When rhombohedral MoB2(10-14) on top of tetragonal AlGaAs2(100) [zincblende (110)] is calculated with r2SCAN+rVV10 (remark: this method failed a lab check: work of separation), the work of separation per unit area is 1.58 J/m^2.
We ran r2SCAN+rVV10 on Pt(111) on PbF2(111) (fluorite structure) (remark: this method failed a lab check: a work of adhesion's change between two substrates) and found that its interface separation energy is 0.82 J/m^2, its effective work of adhesion min(W_sep, 2γ_metal) is 0.82 J/m^2 and its Young–Dupré contact angle is 128 degrees.